Computed values

Within LDA, iron(II) selenide (P63/mmc, hexagonal) (without spin polarization) is found to have a D(E) averaged from about 0.4 eV below to about 0.4 eV above E_F of 1.161 states/eV per atom.